| crystal | symmetry | method | V/N [Å³ per atom] |
|---|---|---|---|
| cubic BaBiS₃ | Pm3̄m | DFT (r2SCAN) | 28.4 |